3R-molybdenum diselenide, isolated sheet, number of layers: 2
functional: PBE+D3(BJ)
mean distance to the nearest neighbour: 2.527 Å
height between the outermost atoms: 9.703 Å
mean spacing of the layers: 6.354 Å